Calculated properties

Within r2SCAN+D3(BJ)+SOC, Y3Ru2Zn4 (space group C2/m) (+3% biaxial strain in the (001) plane, other dimensions held) is found to have a computed energy gap of 0.00 eV.

Hg2MgSeTe2 (space group P3m1) was studied in MS2 (remark: doubtful: the gap is so narrow that the bands may be crossed or inverted), where its computed energy gap equals 0.13 eV.

Within DFT-r2SCAN, In3GaAl4SbAs7 (space group Pm) (+1.2% biaxial strain in the (100) plane) is found to have a computed energy gap of 0.40 eV.

Within PBEsol+DMFT, rhombohedral WRu4NiAl2 (space group No. 166) (+2.4% (10-10) biaxial strain) is found to have a computed energy gap of 0.00 eV.

Within DFT-HSE06, GeSnO3 (space group Pm-3m) is found to have a computed energy gap of 3.03 eV.

Within HSE06+D3(BJ), orthorhombic Au2GeSe3 (space group No. 36) (+1.5% biaxial strain parallel to (100), zero out-of-plane strain) is found to have a computed energy gap of 1.68 eV.

tetragonal RaAgSF (space group No. 129) (+1.5% uniaxial deformation along [001]) was studied in DFT-HSE06, where its computed energy gap equals 2.26 eV.

tetragonal SnPtS4 (space group No. 115) (+3% uniaxial deformation along [001]) was studied in r2SCANh, where its computed energy gap equals 2.25 eV.

Sn2HfBr8 (space group C2/m) was studied in sX-LDA, where its computed energy gap equals 2.75 eV.

monoclinic Ag2SbGaTe4 (space group No. 5) was studied in DFT-PBEsol (remark: doubtful: it relaxed to a cell whose proportions differ from the given one's by over 8%), where its computed energy gap equals 0.31 eV.

monoclinic Ti2PdNiSi4 (space group No. 6) was studied in BEEF-vdW, where its computed energy gap equals 0.00 eV.

TiNb3CN3 (space group P3m1) (+1.6% biaxial strain in the (0001) plane, other dimensions held) was studied in r2SCAN+rVV10, where its computed energy gap equals 0.00 eV.